DFT results

With r²SCANh, we obtain for a neutral Ta vacancy (site 2 of 2) in LaAlTa2O8 (Cm) (48-atom cell) a calculated max. energy gap near EF of 2.074 eV, a calculated HOMO-LUMO gap of 1.570 eV, a M_tot per cell of 1 μ_B and a largest atomic spin magnetic moment of 0.592 μ_B. Calculations on the (100) surface of SrInP (Pnma) (11.1 Å film) with LDA yield a WF of 3.9 eV.